{"compound": "columbite-(Fe) (FeNb₂O₆)", "method": "DFT (r2SCAN)", "shear modulus [GPa]": 63, "Young's modulus [GPa]": 167}
{"compound": "tetragonal Ba₂NbO₄ (barium niobium oxide)", "space_group": "I4/mmm", "method": "r2SCAN+rVV10", "shear modulus [GPa]": 57, "Young's modulus [GPa]": 149}
{"compound": "tetragonal Ni₄Pt₄Cu₆Sb₅ (nickel platinum copper antimonide)", "space_group": "I4̄", "method": "DFT (r2SCAN)", "shear modulus [GPa]": 33, "Young's modulus [GPa]": 90}
{"compound": "Y7ThN8", "space_group": "P4/mmm", "method": "DFT (r2SCAN)", "shear modulus [GPa]": 120, "Young's modulus [GPa]": 292}
{"compound": "CaCdZnAs2", "space_group": "P3m1", "method": "DFT (r2SCAN)", "shear modulus [GPa]": 33, "Young's modulus [GPa]": 83}
{"compound": "KVO2(OH)2", "space_group": "P212121", "method": "DFT (r2SCAN)", "shear modulus [GPa]": 13, "Young's modulus [GPa]": 33}
{"compound": "cubic TlPt₃O₄ (thallium platinum oxide)", "space_group": "Fm3̄m", "method": "DFT (r2SCAN)", "shear modulus [GPa]": 48, "Young's modulus [GPa]": 131}
{"compound": "monoclinic (H₃O)₂(NO₂)(NO₃)₃", "space_group": "P2₁", "method": "r2SCAN+rVV10", "shear modulus [GPa]": 6, "Young's modulus [GPa]": 17}